DFT results

compound & space group & method & result \\
\hline
Ti5Cu & Cmmm & HSE06 & mean density of states in a window of roughly ±0.2 eV centred on EF 0.635 states/eV per atom \\
CsLaSe2 & R-3m & PBEsol & bulk modulus B 35 GPa \\